Q: What does B3LYP-D4/C-PCM give for the third transition state (TS3) on the pathway in which HF$_{2}$⁻ attacks Ti(OH)$_{3}$-OTi(OH)$_{3}$ (a cluster representing TiO$_{2}$) in water and cleaves its Ti–O bond (3 further explicit waters, etchant at 1 mol/L, a path on which the metal first binds the new group; at this point: H transfer)?
A: The Ti-O distance (bond to the leaving group) is 1.947 Å and the magnitude of the imaginary frequency is 507 cm-1.

Q: What does ωB97X-D3(BJ) give for gaseous TiOI⁻ (triplet, anion of: iodooxotitanium)?
A: The Ti-O distance is 1.640 Å, the Ti-I distance is 2.742 Å and the I-Ti-O angle is 127 degrees.

Q: What does B3LYP-D4/C-PCM give for the third intermediate in the aqueous cleavage of the Ti-O bond of Ti(OH)3-OTi(OH)3 (a cluster model of TiO2) by H2O2 (keeping its O-O bond) (3 further explicit waters, etchant at 1 mol/L, a path on which the metal first binds the new group; at this point: with the bond whole and a new group other than water on the metal)?
A: The Ti-O distance (bond to the leaving group) is 1.951 Å.

Task: estimate the B3LYP-D4/C-PCM result for the first activated complex in the rupture of the Ti-O bond of the TiO$_{2}$ model cluster TiF$_{3}$-OTi(OH)$_{3}$ by the combined action of HF and H$_{3}$O⁺ in aqueous medium (3 further explicit waters, etchant at 1 mol/L, its parts already together, a path on which the metal first binds the new group; at this point: Ti-F forms and H transfer).
Answer: Ti-O distance (bond to the leaving group) 1.804 Å, magnitude of the imaginary frequency 81 cm-1, Ti-F distance (forming bond) 2.794 Å and angle between the forming bond and the bond to the leaving group 74 degrees

Task: estimate the B3LYP-D4/C-PCM result for the first intermediate in the aqueous cleavage of the Ti-O bond of Ti(OH)3-OTi(OH)3 (a cluster model of TiO2) by H2O2 (keeping its O-O bond) (3 further explicit waters, etchant at 1 mol/L, a path on which the metal first binds the new group; at this point: with the bond whole and a new group other than water on the metal).
Answer: Ti-O distance (bond to the leaving group) 1.832 Å

Q: What does B3LYP-D4/C-PCM give for the fourth transition state in the aqueous cleavage of the Ti-O bond of Ti(OH)3-OTi(OH)3 (a cluster model of TiO2) by H3PO4 (3 further explicit waters, etchant at 1 mol/L, a path on which the metal first binds the new group; at this point: Ti-O breaks)?
A: The Ti-O distance (bond to the leaving group) is 3.115 Å and the magnitude of the imaginary frequency is 52 cm-1.

Task: estimate the B3LYP-D4/C-PCM result for the fourth transition state in the aqueous cleavage of the Ti-O bond of Ti(OH)3-OTi(OH)3 (a cluster model of TiO2) by H2PO4⁻ (3 further explicit waters, etchant at 1 mol/L, a path on which the metal first binds the new group; at this point: Ti-O breaks).
Answer: Ti-O distance (bond to the leaving group) 2.151 Å and magnitude of the imaginary frequency 99 cm-1